Crystal, Symmetry, System, Functional, E_vac − E_CBM [eV]
silver magnesium fluoride AgMgF3, "R-3c, No. 167", "(01-12) slab, top layer AgF, then F, from the bulk band edges", r²SCAN, 3.78
Sr2Cu(PO4)2(001) surface, "C2/m, No. 12", "top layer O, then O and Sr, from the bulk band edges", r²SCAN, 4.34
K2FeP2O7, P-421m, "(101) surface, ending in half a plane of O over K, half a plane of O and PO, from the bulk band edges", r²SCAN+U, 1.47
monoclinic SnF2(10-1) surface, -, "top layer F, then F, from the bulk band edges", r²SCAN, 2.17